- tetragonal Pd2Rh5Ru (#139), neutral point defect V_Pd, 32-atom cell, from the pure elements: DFT (LDA) (remark: doubtful: it includes the strain energy of another functional's geometry) E_f 2.29 eV
- tetragonal Ag4HfSc (#123), neutral point defect V_Sc, 24-atom cell, from the pure elements: DFT (LDA) (remark: doubtful: it includes the strain energy of another functional's geometry) E_f 3.22 eV
- Cd4Zn2S5Te (P3m1), neutral Cd-on-Zn antisite (next to 4 S), 36-atom cell, from the pure elements: PET-OMat-S (machine-learned potential) E_f 0.02 eV
- chalcopyrite CuGaTe2 (I-42d), neutral Cu vacancy, 32-atom cell, from the pure elements: PET-MAD-S 1.6+D3(BJ) (machine-learned potential) E_f 0.16 eV
- rhombohedral potassium iodate (#146), neutral point defect V_O (site 3 of 4), 40-atom cell, from the pure elements: SevenNet-l3i5 (machine-learned potential) E_f 1.64 eV
- Bi2Sb4SeTe8, neutral point defect Te_Bi (next to 2 Se and 4 Te) in a sheet, 30-atom cell, from the pure elements: SG4 (remark: doubtful: it includes the strain energy of another functional's geometry) E_f 1.35 eV
- In6PAs4Sb (P3m1), neutral In vacancy (site 5 of 6), 36-atom cell, from the pure elements: MACE-MPA-0 (machine-learned potential) E_f 0.92 eV
- monoclinic InAu8 (#12), neutral point defect C_i, 27-atom cell, In-rich: DFT-PBEsol (remark: doubtful) E_f 4.38 eV
- orthorhombic Rh5Mo3 (#38), neutral point defect V_Rh (site 2 of 3), 32-atom cell, Rh-rich: DFT-PBEsol E_f 2.96 eV
- tetragonal Pt14CrMo (#123), neutral point defect V_Pt (site 3 of 5), 32-atom cell, from the pure elements: DFT (r2SCAN) E_f 1.67 eV
- tetragonal ZnLiKTe2 (#119), neutral point defect Li_i, 25-atom cell, from the pure elements: PET-OMat-S (machine-learned potential) E_f 0.27 eV
- hexagonal CuSrGe (#194), neutral point defect Sr_i, 24-atom cell, from the pure elements: DFT-PBEsol (remark: doubtful) E_f 2.64 eV
- tetragonal Ga2PdPtCa (#119), neutral point defect V_Pd, 25-atom cell, from the pure elements: hybrid DFT (HSE06) (remark: doubtful: it includes the strain energy of another functional's geometry) E_f 1.29 eV
- monoclinic SnTi2ZrSe8 (#12), neutral point defect V_Se (next to 1 Sn, 1 Ti and 1 Zr), 36-atom cell, from the pure elements: r2SCAN-L (remark: doubtful: it includes the strain energy of another functional's geometry) E_f 1.07 eV
- tetragonal AlCuNb (#107), neutral point defect Cu_Nb, 27-atom cell, from the pure elements: DFT-PBEsol E_f 1.08 eV
- tetragonal Ru2CeP2 (#139), neutral point defect V_Ce, 25-atom cell, from the pure elements: DFT-PBEsol E_f 3.79 eV